compound	space group	theory	result
monoclinic NbMnCa<sub>2</sub>O<sub>6</sub>	P2<sub>1</sub>/c, no. 14	r2SCAN meta-GGA	largest spin moment on one atom 3.700 μB
trigonal AlGa<sub>2</sub>N<sub>3</sub>	P3m1, no. 156	GGA-PBE	density 5.065 g/cm³; mean distance to the nearest neighbour 1.933 Å; lattice constant a 3.182 Å; lattice constant c 7.795 Å; mean distance from the N site to its 4 nearest neighbours 1.949 Å